Computed values

- rock salt LaSb (Fm-3m), under biaxial strain of +1.5% in the (001) plane: PBE lowest optical-branch frequency at the BZ center (negative for an imaginary mode) 104.5 cm⁻¹
- rock salt CsBr (Fm-3m), (001) in-plane biaxial strain of -4.5%, no out-of-plane cell relaxation: PBE lowest optical-branch frequency at the BZ center (negative for an imaginary mode) 58.48 cm⁻¹
- Ta2NbCN2 (P3m1): PET-OMAD-S (machine-learned potential) lowest optical-branch frequency at the BZ center (negative for an imaginary mode) 108.2 cm⁻¹
- Li2Ag (P6/mmm): PBE lowest optical-branch frequency at the BZ center (negative for an imaginary mode) -95.20 cm⁻¹
- GaAl2N3 (gallium aluminum nitride) (Immm): LDA lowest optical-branch frequency at the BZ center (negative for an imaginary mode) 195.1 cm⁻¹
- Al5BP6 (Cm): PBEsol lowest optical-branch frequency at the BZ center (negative for an imaginary mode) 109.5 cm⁻¹, orientationally averaged electronic relative permittivity εr,∞ 9.091
- AlP (aluminum phosphide) (R-3m): PBE lowest optical-branch frequency at the BZ center (negative for an imaginary mode) 89.37 cm⁻¹
- Li2FeCuO4 (lithium iron copper oxide) (I-4m2): PET-OMat-S (machine-learned potential) lowest optical-branch frequency at the BZ center (negative for an imaginary mode) 179.0 cm⁻¹
- TiMoCN (P3m1): PET-OMAD-S (machine-learned potential) lowest optical-branch frequency at the BZ center (negative for an imaginary mode) 115.9 cm⁻¹
- Ti-Mo-Co-Al compound TiMoCoAl (Pmmm): PBE lowest optical-branch frequency at the BZ center (negative for an imaginary mode) 115.1 cm⁻¹
- LuScTa2O8 (lutetium scandium tantalum oxide) (I-4): MACE-MPA-0 (machine-learned potential) lowest optical-branch frequency at the BZ center (negative for an imaginary mode) 47.92 cm⁻¹
- Si (C2/m), +0.8% biaxial strain in the (001) plane: GFN1-xTB (tight binding) lowest optical-branch frequency at the BZ center (negative for an imaginary mode) 90.13 cm⁻¹
- AlHf2VO8 (aluminum hafnium vanadium oxide) (I-4): PET-OMat-S (machine-learned potential) lowest optical-branch frequency at the BZ center (negative for an imaginary mode) 122.1 cm⁻¹
- NiSi2 (nickel silicide) (Fm-3m), +3.6% strain along the [001] axis, no transverse cell relaxation: GFN1-xTB (tight binding) lowest optical-branch frequency at the BZ center (negative for an imaginary mode) 126.5 cm⁻¹
- Ca4SbBiO (I4mm): r2SCAN lowest optical-branch frequency at the BZ center (negative for an imaginary mode) 70.46 cm⁻¹
- Cu5Pt3Ni2 (P2/m): MACE-MPA-0 (machine-learned potential) lowest optical-branch frequency at the BZ center (negative for an imaginary mode) 56.72 cm⁻¹
- SnGeSi2S8 (Pmmm): MACE-MPA-0 (machine-learned potential) lowest optical-branch frequency at the BZ center (negative for an imaginary mode) -208.0 cm⁻¹
- K4SbTaO6 (P3), uniaxially strained by -4.5% along [0001]: SevenNet-l3i5+D3(BJ) (machine-learned potential) lowest optical-branch frequency at the BZ center (negative for an imaginary mode) 69.29 cm⁻¹
- PbHgI4 (R-3m): r²SCAN+rVV10 lowest optical-branch frequency at the BZ center (negative for an imaginary mode) 14.53 cm⁻¹
- zinc-blende GaAs (F-43m), +1.5% biaxial strain in the (001) plane: Tersoff (force field) lowest optical-branch frequency at the BZ center (negative for an imaginary mode) 337.2 cm⁻¹
- Li2TaNbS6 (lithium tantalum niobium sulfide) (R3), under biaxial strain of -2% in the (0001) plane: PBE lowest optical-branch frequency at the BZ center (negative for an imaginary mode) 63.43 cm⁻¹
- Sr2GaTaO6 (strontium gallium tantalum oxide) (I4/m), under biaxial strain of -0.5% in the (001) plane: PBE lowest optical-branch frequency at the BZ center (negative for an imaginary mode) 25.68 cm⁻¹, orientationally averaged electronic relative permittivity εr,∞ 4.521, direction-averaged n(0) 2.126, birefringence (ne − no) 0.015
- P, free-standing 2D crystal: PBEsol lowest optical-branch frequency at the BZ center (negative for an imaginary mode) 112.1 cm⁻¹
- TiS2 (titanium sulfide) (P-3m1), under biaxial strain of +1.5% in the (0001) plane: PBE+D3(BJ) lowest optical-branch frequency at the BZ center (negative for an imaginary mode) 150.3 cm⁻¹
- YScIn2N4 (yttrium scandium indium nitride) (Cm): SevenNet-0 (machine-learned potential) lowest optical-branch frequency at the BZ center (negative for an imaginary mode) 107.8 cm⁻¹
- cubic WO3, uniaxially strained by -0.5% along [110]: PET-OMAD-S (machine-learned potential) lowest optical-branch frequency at the BZ center (negative for an imaginary mode) -197.2 cm⁻¹
- GeBi2Te4, free-standing 2D crystal, strained -1.6% along both in-plane axes: PBEsol lowest optical-branch frequency at the BZ center (negative for an imaginary mode) 31.90 cm⁻¹
- α-SnO, under biaxial strain of -1.6% in the (100) plane: PBE+D3(BJ) lowest optical-branch frequency at the BZ center (negative for an imaginary mode) 111.5 cm⁻¹
- rhombohedral Sb2Se3: LDA lowest optical-branch frequency at the BZ center (negative for an imaginary mode) 57.84 cm⁻¹
- ordered Ge0.25Si0.75 (R3m), P = 1 GPa: GFN1-xTB (tight binding) lowest optical-branch frequency at the BZ center (negative for an imaginary mode) 77.10 cm⁻¹
- Ga2NP (P-4m2): PET-MAD-S 1.6 (machine-learned potential) lowest optical-branch frequency at the BZ center (negative for an imaginary mode) 136.1 cm⁻¹
- magnesite (MgCO3) (R-3c): PET-MAD-S 1.6 (machine-learned potential) lowest optical-branch frequency at the BZ center (negative for an imaginary mode) 211.9 cm⁻¹